DFT results

Task: estimate the DFT-PBEsol result for HfW2ZrSi4 [Pm].
Answer: mean atomic volume 15.5 Å3/atom

Task: estimate the DFT-PBE result for NbWSe4 [C2/m] (remark: doubtful).
Answer: average DOS within approximately ±0.4 eV of the Fermi level 0.457 states/eV per atom

Task: estimate the DFT-PBE result for the (11-20) surface of KNaGe7 [P3m1] (12.6 Å film).
Answer: average nearest-neighbor distance 2.711 angstrom, z_max − z_min of the slab's atomic positions 12.54 angstrom and min. internuclear distance 2.508 angstrom

Q: What does PBE+D3(BJ) give for substitutional germanium on the indium site in CuAu-type In0.5Ga0.5As (on 1 of 8 sublattice sites) (remark: doubtful: it includes the strain energy of another functional's geometry)?
A: The substitutional energy is 0.91 eV.